First-principles data

## alpha-Al2O3 (R-3c), Si on Al's site next to Si on Al's site, charge -1, spin 1/2, about C3 symmetry, nucleus: O with 4 Al at 1.87 to 1.98 Å, 2.69 Å from the atom with the most spin, mean of 3 alike
HSE06 results
remark: this charge is never the stable one
a_iso(¹⁷O): -54.3 MHz
¹⁷O anisotropic hfi parameter (A∥ − a)/2: -7.67 MHz
¹⁷O nuclear quadrupole coupling e²Qq/h: 2.26 MHz
η_EFG: 0.39
spin density integrated over the atom's Voronoi cell: 0.063 electrons
local s-channel spin population (PAW-sphere projection): 0.006 electrons

## HfO2 (Pca21), C on O's site next to Ta on Hf's site, charge 0, spin 1/2, on the O site with 3 Hf at a mean 2.10 Å, about C1 symmetry, nucleus: O with 3 Hf at 2.04 to 2.14 Å, 2.73 Å from the atom with the most spin
r²SCAN on HSE06 geometries results
remark: this charge is never the stable one; the electron may be partly the host's own; in a test radical the isotropic part was over 25% off the all-electron value
a_iso(¹⁷O): -18.7 MHz
¹⁷O anisotropic hfi parameter (A∥ − a)/2: -6.36 MHz